Q: What does PET-OMAD-S (machine-learned potential) give for Ti6AlSn in P4/mmm, tetragonal?
A: The formation energy from the elements is -0.29 eV/atom.

Task: estimate the PET-MAD-S 1.6+D3(BJ) (machine-learned potential) result for SnPtS2Se2 in C2/m, monoclinic (uniaxially strained by +1.6% along [001]).
Answer: ΔE vs. the undeformed cell 2.057 meV atom⁻¹ and uniaxial stress σ (positive in tension) 1.824 GPa

Q: What does HSE06 hybrid DFT give for Al3P2Sb in P3m1, trigonal (uniaxially strained by -1.6% along [11-20])?
A: The computed Eg^dir is 1.373 eV.

Task: estimate the WC result for KRbLaBiSe4 in P2/m, monoclinic.
Answer: formation energy from the elements -1.39 eV/atom